Y-Ta co-doped m-Hf0.5Zr0.5O2 (P21/c), 6.25 cat% Y and 6.25 cat% Ta, epitaxially strained to the (001) plane of the polar phase at -2% biaxial strain, in its own lowest-energy orientation, single Hf14Zr14Y2Ta2O64 SQS
functional: r²SCAN+rVV10
d_mean(Y), bond length: 2.226 Å